Computed values

* monoclinic SnGe2 (Cm), In atom occupying a Sn lattice site (next to 1 Ge and 3 Sn), on 1 of 12 sublattice sites: DFT (r2SCAN) lattice parameter a 15.82 Å, b lattice parameter 4.151 Å, c-axis length 10.11 Å, mean dopant-site bond length (CN = 4) 2.709 Å, volume change per atom -0.320 %
* WRh5 (Amm2): DFT (r2SCAN) lattice parameter a 4.351 Å, b lattice parameter 2.735 Å, c-axis length 14.13 Å, mass per unit volume 13.80 g/cm3, mean NN distance 2.673 Å, minimum nearest-neighbour distance 2.665 Å
* hexagonal TaNbC2 (P-6m2), Si atom occupying a C lattice site (next to 3 Nb and 2 Ta), on 1 of 16 sublattice sites: mBEEF (remark: doubtful: it includes the strain energy of another functional's geometry) ΔE_sub 3.40 eV
* (1 0 0) monoclinic Au3InAl surface (P21/m), slab thickness = 10.8 Å: DFT (r2SCAN) mean NN distance 2.656 Å, slab thickness d between the centres of the outermost atoms 10.59 Å, minimum nearest-neighbour distance 2.563 Å
* Ru6ZnSi5 (C2/m), neutral Zn-on-Ru antisite (next to 6 Ru, 6 Si and 2 Zn), 24-atom cell: DFT-PBEsol DOS within ~0.4 eV of EF 0.258 states/eV per atom
* monoclinic ScSbSe2S (Pm): PET-OMat-S+D3(BJ) (machine-learned potential) compression modulus 36 GPa
* (0 1 0) orthorhombic LaRh2Zn5 surface (Immm), slab thickness = 7.5 Å: DFT-PBEsol computed band gap 0.00 eV
* hexagonal ScTe (scandium monotelluride) (P63/mmc), Nb atom occupying a Sc lattice site, on 1 of 16 sublattice sites: DFT-PBEsol ΔE_sub 2.49 eV
* orthorhombic WRhAl2 (Cmmm): PET-OMat-S (machine-learned potential) (remark: doubtful: it relaxed to a cell whose proportions differ from the given one's by over 8%) arithmetic mean of the Voigt and Reuss shear moduli 65.90 GPa, polycrystalline Young's modulus (Hill) 176.9 GPa, C11 261.1 GPa, C12 167.7 GPa, C13 161.2 GPa, C33 203.4 GPa
* Mg4In5Ga (P-1), (100) surface, 10.2 Å film: MS-PBEl (remark: doubtful: it includes the strain energy of another functional's geometry) E_surf 0.60 J/m2
* tetragonal Cd2SSe (P-4m2): EV93 computed largest spacing between adjacent energy levels near the Fermi level 1.459 eV, computed ε(lowest unoccupied) − ε(highest occupied) 1.459 eV
* AuCoF6, free-standing 2D crystal: DFT-PBEsol EA 7.29 eV